When a film with its surfaces parallel to the (11$\bar{2}$0) planes of Rb$_{2}$K$_{2}$BeAs$_{2}$ (thickness ≈ 8 Å, indices referred to the ordered cell, Fe substituted for the outermost Be) is calculated with GGA-PBEsol, the IP is 2.62 eV. When the trigonal MgZn$_{3}$S$_{3}$Se(11$\bar{2}$0) surface (#156) (3.9 Å thick film) is calculated with r²SCAN, the IP is 6.49 eV. When a nanosheet of trigonal BiSF (#156) (3L) is calculated with HSE06+D3 (remark: doubtful), the IP is 7.59 eV. When the orthorhombic MgCdSSe(100) surface (#31) (8.3 Å thick film) is calculated with DFT-LDA, the IP is 6.22 eV. When the monoclinic Li$_{2}$NbO$_{3}$(010) surface (#12) (4.4 Å thick film) is calculated with HSE12+SOC, the IP is 5.73 eV. When the (11-20) surface of Y3ScC2Se2 (P3m1) (5.5 Å film) is calculated with DFT-LDA, the IP is 3.99 eV. Experiment gives PbTiO3 (P4mm) an ionisation energy of 6.9 eV (valence band maximum relative to vacuum). We ran GGA-PBEsol on the (010) surface plane of monoclinic PTO (PbTiO$_{3}$) (#12) (5.7 Å thick film) and found that its IP is 5.19 eV. When the (110) surface of Rb2SiF6 (Fm-3m) (11.9 Å film) is calculated with optB88-vdW, the IP is 8.12 eV. We ran HSE on the rhombohedral Li$_{3}$CuCl$_{4}$(11$\bar{2}$0) surface (#160) (5.7 Å thick film) and found that its IP is 6.39 eV. When the hexagonal LaNiSb(11$\bar{2}$0) surface (#194) (4.4 Å thick film) is calculated with WC, the IP is 3.58 eV. When a nanosheet of rhombohedral ScSbSe$_{3}$ (#160) (1 monolayer) is calculated with rVV10 (remark: doubtful), the IP is 6.43 eV. We ran r²SCAN on the monoclinic MgPb$_{2}$SnSe$_{4}$(010) surface (#12) (4.2 Å thick film) and found that its IP is 5.10 eV. We ran GGA-PBEsol on the (100) surface of GaAl4As3Sb2 (I-4m2) (8.3 Å film) and found that its IP is 4.93 eV. We ran WC on the (100) surface plane of orthorhombic lead(IV) oxide (PbO$_{2}$) (#62) (4.1 Å thick film) and found that its IP is 7.19 eV. We ran DFT-LDA on the xenotime-type scandium arsenate(110) surface (4.8 Å thick film) and found that its IP is 8.04 eV. When the rhombohedral Cs$_{5}$AuAs$_{2}$(11$\bar{2}$0) surface (#166) (12.3 Å thick film) is calculated with HSE, the IP is 1.99 eV. When a nanosheet of trigonal Al$_{2}$Si$_{2}$P$_{3}$Br$_{3}$ (#157) (4L) is calculated with HSE06+D3 (remark: doubtful), the IP is 6.65 eV. When the rhombohedral Al$_{2}$B$_{2}$P$_{3}$Sb(11$\bar{2}$0) surface (#160) (3.7 Å thick film) is calculated with DFT-LDA, the IP is 4.98 eV. When the (010) surface of Ba2AuN2 (C2/c) (4.3 Å film) is calculated with r²SCAN+D4, the IP is 1.65 eV. We ran HSE on the monoclinic Pd$_{2}$NiF$_{8}$(100) surface (#12) (8.9 Å thick film) (remark: not the ground state) and found that its IP is 7.78 eV. We ran HSE03 on the (100) surface plane of tetragonal potassium manganese chloride (KMnCl$_{3}$) (#127) (10.3 Å thick film) (remark: not the ground state) and found that its IP is 6.67 eV. We ran rMS-RPBEl on the trigonal CdZn$_{3}$Se$_{2}$Te$_{2}$(11$\bar{2}$0) surface (#156) (6.3 Å thick film) and found that its IP is 5.55 eV. When the (110) surface of Cs2GeBr6 (Fm-3m) (3.8 Å film) is calculated with HSE, the IP is 7.02 eV. When the orthorhombic BaZnCl$_{4}$(001) surface (#60) (3.4 Å thick film) is calculated with r²SCAN+D4, the IP is 7.60 eV.